Simulation summary

Task: estimate the ωB97X-D3(BJ) result for the transition state of the gas-phase reaction HfCpCl3 + Si(OH)2(OSiH3)2 → Hf(OSi(OH)(OSiH3)2)Cl3 + CpH (singlet path; second reactant: a molecular model of a geminal silanol; surface modeled: silica) (remark: another of the model's groups binds in the highest saddle, which may lie too low).
Answer: r_Hf–C (breaking bond) 2.49 angstrom, Mayer bond order of the breaking Hf–C bond 0.81, r_H–O (breaking bond) 1.23 angstrom, Mayer bond order of the breaking H–O bond 0.39, length of the forming Hf–O bond 2.13 angstrom and Mayer bond index for the forming Hf-O bond 0.63

Q: What does ωB97X-D3(BJ) give for the transition state of the gas-phase reaction HfCpCl3 + Si(NH2)(OSiH3)3 → Hf(NH2)Cl3 + Si(OSiH3)3(cyclo[CHCHCHCHCH]) (singlet path; second reactant: a molecular model of an amino group on oxide; surface modeled: silicon oxynitride) (remark: another of the model's groups binds in the highest saddle, which may lie too low)?
A: The imaginary-mode wavenumber (magnitude) is 99 cm^-1, the length of the additional Hf-O bond between the two reactants is 2.29 angstrom, the bond order (Mayer) of the additional Hf···O bonding interaction between the reactants is 0.33, the length of the additional C-Si bond between the two reactants is 2.51 angstrom, the bond order (Mayer) of the additional C···Si bonding interaction between the reactants is 0.29 and the Hirshfeld charge of the first reactant fragment is -0.11 e.